Calculated properties

β-MnO2 [P42/mnm], +2.4% biaxial strain in the (001) plane by PW91 (remark: doubtful: it includes the strain energy of another functional's geometry) → strain energy Es -3.286 meV per atom
Li2TaNbO6 [R-3], uniaxially strained by +2% along [11-20], zero transverse strain by MACE-MPA-0 (machine-learned potential) → strain energy Es 3.576 meV per atom, longitudinal stress in uniaxial tension (+) or compression (−) 5.134 GPa
GaHg [P2_13], uniaxially strained by +2% along [001], zero transverse strain by PET-OMAD-S (machine-learned potential) → strain energy Es -1.631 meV per atom, longitudinal stress in uniaxial tension (+) or compression (−) 0.113 GPa
chalcopyrite CuAlTe2, -2.4% uniaxial strain parallel to [110] by GGA-PBE → strain energy Es 3.484 meV per atom, longitudinal stress in uniaxial tension (+) or compression (−) -1.639 GPa
Bi4TeSe3 [R-3m], (0001) in-plane biaxial strain of +2% by PET-MAD-S 1.6 (machine-learned potential) → strain energy Es 3.434 meV per atom, mean in-plane stress (negative in compression) 1.152 GPa
Zn5SSe3Te [Imm2], (001) in-plane biaxial strain of +0.8% by Stillinger-Weber (force field) → strain energy Es 1.053 meV per atom, mean in-plane stress (negative in compression) 0.908 GPa
Sb2Ge3O9, free-standing 2D crystal, uniaxially strained in-plane by +0.5%, normal to a shortest lattice vector by LDA → strain energy Es 0.064 meV per atom, σ2D (uniaxial, tensile positive) 0.087 N/m
mu-Nb6Fe7 [R-3m], (0001) in-plane biaxial strain of +1% by SevenNet-l3i5 (machine-learned potential) → strain energy Es 2.318 meV per atom, mean in-plane stress (negative in compression) 2.562 GPa
CdO [F-43m], +0.75% biaxial strain in the (001) plane by LAK (remark: doubtful: the differences between the cells may be largely numerical noise or rounding) → strain energy Es 1.024 meV per atom
Re3Co5 [Pmm2], (010) in-plane biaxial strain of +2.4% by GGA-PBEsol (remark: doubtful) → strain energy Es 22.88 meV per atom
InGaSeTe [P-3m1], (0001) in-plane biaxial strain of -1% by optB88-vdW → strain energy Es 1.474 meV per atom, mean in-plane stress (negative in compression) -0.716 GPa
GeSi7 [C2/m], -1.5% biaxial strain in the (010) plane by Tersoff (force field) → strain energy Es 5.697 meV per atom, mean in-plane stress (negative in compression) -3.064 GPa